Computed values

* VPdIr2Pt2 (C2/m, No. 12), superlattice with 1/1 periodicity: r2SCAN meta-GGA density of states within about 0.4 eV of the Fermi level 1.146 states/eV per atom
* Ag4PtAu (P-3m1), 1 + 1 superlattice: r2SCAN meta-GGA density of states within about 0.4 eV of the Fermi level 0.299 states/eV per atom
* Mg2YLuAu4Zn4 (P2/m, No. 10), superlattice with 1/1 periodicity: MS-PBEl density of states within about 0.4 eV of the Fermi level 0.413 states/eV per atom
* La2ZrTiGe2 (P-4m2, No. 115): r2SCAN meta-GGA density of states within about 0.4 eV of the Fermi level 1.159 states/eV per atom
* AlInSe2 (P4/mmm, No. 123), superlattice with 1/1 periodicity: HSE06 hybrid DFT density of states within about 0.4 eV of the Fermi level 0.377 states/eV per atom
* LiAu2 (Fd-3m, No. 227): HSE06 hybrid DFT density of states within about 0.4 eV of the Fermi level 0.219 states/eV per atom
* MoNi3Cu2Pd2 (Pm, No. 6), superlattice with 2/2 periodicity: HSE06 hybrid DFT density of states within about 0.4 eV of the Fermi level 0.541 states/eV per atom
* silver indium sulfide (R-3m, No. 166): WC (remark: doubtful: the average over energy may be far from the value at the Fermi level itself, and can even change the other way) density of states within about 0.4 eV of the Fermi level 0.260 states/eV per atom
* Fe4PtNi (P6/mmm, No. 191): r2SCAN-L density of states within about 0.4 eV of the Fermi level 1.242 states/eV per atom, spin polarisation near the Fermi level 1.55 %, largest spin moment on one atom 2.128 μB
* Ti2Ir2SiGe (P-6m2, No. 187): GGA-PBEsol density of states within about 0.4 eV of the Fermi level 0.653 states/eV per atom
* ZrTiSiGe (Pmm2, No. 25), superlattice with 2/2 periodicity: GGA-PBEsol density of states within about 0.4 eV of the Fermi level 0.570 states/eV per atom
* Mn3Fe3Co2 (P2_1/m, No. 11), superlattice with 2/2 periodicity: HSE06 hybrid DFT (remark: doubtful: the average over energy may be far from the value at the Fermi level itself, and can even change the other way) density of states within about 0.4 eV of the Fermi level 0.623 states/eV per atom
* Zn2GaAl (C2/m, No. 12): r2SCAN meta-GGA density of states within about 0.4 eV of the Fermi level 0.289 states/eV per atom
* UCo2Ni2Sn (Imm2), 1 + 1 superlattice: GGA-PBEsol density of states within about 0.4 eV of the Fermi level 1.505 states/eV per atom
* L10 TaIr: vdW-DF-C09 density of states within about 0.4 eV of the Fermi level 0.750 states/eV per atom
* LaRhBN (P4/nmm): GGA-PBEsol density of states within about 0.4 eV of the Fermi level 0.231 states/eV per atom